HISS run on Ti2RuMoN2 (space group Imm2) finished: calculated band gap = 0.00 eV
DFT-PBEsol run on SnSi2O6 (space group Ima2) finished: lowest optical phonon at the zone centre (negative if imaginary) = -60.26 cm⁻¹
DFT-PBEsol run on Ba4SSe3 (space group R-3m) finished: elastic constant C13 = 30.99 GPa, elastic constant C33 = 63.05 GPa, elastic constant C44 = 32.42 GPa, Poisson's ratio (Hill average) = 0.263, longitudinal speed of sound in a polycrystal = 3.836 km/s, transverse speed of sound in a polycrystal = 2.176 km/s
DFT-PBEsol run on AgScSO5 (space group C2/c) finished: hole mass (harmonic mean over directions) = 3.106 m_e
evGW0@r2SCAN run on NaYRuH6 (space group F-43m) finished: calculated band gap = 4.10 eV
PBE0-1/3 run on CsNa2As (space group Fm-3m) finished: calculated band gap = 2.26 eV
DFT (r2SCAN) run on SrCa2LaRu (space group P4/mmm) finished: density of states within about 0.2 eV of the Fermi level = 0.842 states/eV per atom, Drude plasma energy (mean over directions) = 2.772 eV, Drude plasma energy (in the basal plane) = 2.635 eV, Drude plasma energy (along c) = 3.029 eV, resistivity times mean free path, ρλ (mean over directions) = 24.56 10⁻¹⁶ Ω m², resistivity times mean free path, ρλ (in the basal plane) = 24.89 10⁻¹⁶ Ω m²
rev-vdW-DF2 run on ZnCd2C3N6 (space group C2/m), at 16 GPa finished: volume = 10.7 Å³/atom
DFT (r2SCAN) run on In3Ga2P3As2 (space group Imm2) finished: formation energy = -0.40 eV/atom
MN15-L run on MnFeZn4 (space group P4/mmm) finished: magnetic moment = 1.12 μB/atom
hybrid DFT (HSE06) run on InGa3P3As (space group Amm2), ε = +1% along [001], all other strain components zero finished: lowest optical phonon at the zone centre (negative if imaginary) = 63.40 cm⁻¹
DFT (r2SCAN) run on Sc3Pd2Mg (space group P4/mmm) finished: calculated band gap = 0.00 eV
HISS+SOC run on TaAgCu2 (space group P4/mmm) finished: calculated band gap = 0.00 eV
optB88-vdW run on Cu3SbS4 (space group P-43m) finished: Poisson's ratio (Hill average) = 0.364, longitudinal speed of sound in a polycrystal = 4.595 km/s, transverse speed of sound in a polycrystal = 2.127 km/s, elastic Debye temperature = 260.6 K
DFT (r2SCAN) run on Mg3CuS3Se (space group Cm) finished: volume = 22.2 Å³/atom
DFT (r2SCAN) run on 8H-ZnS, at 6 gigapascals finished: change in volume = -6.400 %
DFT (LDA) run on VRu2Hg (space group Fm-3m), at 10 gigapascals finished: volume = 14.0 Å³/atom
DFT-PBEsol run on Cs2ThPbSeS3 (space group Pm) (remark: doubtful) finished: hole mass (harmonic mean over directions) = 0.509 m_e
DFT (r2SCAN) run on Y2SnMoO8 (space group I-4) (remark: without LO-TO splitting) finished: highest zone-center phonon = 861 cm-1
SevenNet-0 (machine-learned potential) run on LaN2 (space group C2/c) (remark: without LO-TO splitting) finished: highest zone-center phonon = 1267 cm-1
DFT (r2SCAN) run on Ba2MgInZn2Ga4 (space group C222), -0.5% biaxial strain in the (001) plane (remark: doubtful) finished: density of states within about 0.2 eV of the Fermi level = 0.400 states/eV per atom
DFT (r2SCAN) run on Li2CdSiSe4 (space group I-4) finished: formation energy = -0.97 eV/atom
OFR2 run on NbMoN2 (space group Pnnm) (remark: doubtful: it includes the strain energy of another functional's geometry) finished: formation energy = -0.95 eV/atom
PET-OMAD-S (machine-learned potential) run on Ag3AsO4 (space group P-43n), biaxially strained by +1% in the (001) plane (remark: without LO-TO splitting) finished: highest zone-center phonon = 728 cm-1